| Compound | Space group | Case | Method | Remark | Energy relative to the Imm2 order with 29% unlike pairs [meV/atom] |
|---|---|---|---|---|---|
| Ga5Al2N7 | Imm2 | Imm2 order with 43% unlike pairs | HSE06 | doubtful: it includes the strain energy of another functional's geometry | -1.113 |